| Crystal | System | Method | Remark | Result |
|---|---|---|---|---|
| O-site N with added H close to the a-SiO2/a-InGaZnO4 interface | 6.5 Å into the amorphous InGaZnO4 from interface 1 | hybrid DFT (HSE06) | one site in one model; the passivant doesn't stay bonded at the defect; this method missed its lab check | isotropic N-14 hyperfine coupling of the atom with the most spin (charge state +3) 35.9 MHz |
| interstitial N near the a-Al2O3/a-InGaZnO4 interface | 1.1 Å into the amorphous InGaZnO4 from interface 1, bonded to 1 Ga + 2 O at charge +3, bonded to 1 Al + 1 Ga + 1 O + 1 Zn at charge -1 | hybrid DFT (HSE06) | one site in one model; this method missed its lab check | isotropic N-14 hyperfine coupling of the atom with the most spin (charge state +2) 15.5 MHz |
| O vacancy with 2 N in place of 2 O beside it near the interface of amorphous Al2O3 on β-Ga2O3(-201) | 1.1 Å into the β-Ga2O3 from interface 1 | hybrid DFT (HSE06) | one site in one model; involves a charge at which two N have bonded as N2 or its anion; the defect moves or rebonds away from this site; this method missed its lab check | isotropic N-14 hyperfine coupling of the atom with the most spin (charge state +3) 31.4 MHz |
| V_O–N complex near the a-Al2O3/1L-MoS2 interface | 1.5 Å into the amorphous Al2O3 from interface 1 | HSE06+D3(BJ) | one site in one model; the defect moves or rebonds away from this site; its depth differs with its charge; this method missed its lab check | isotropic N-14 hyperfine coupling of the atom with the most spin (charge state +2) 25.1 MHz |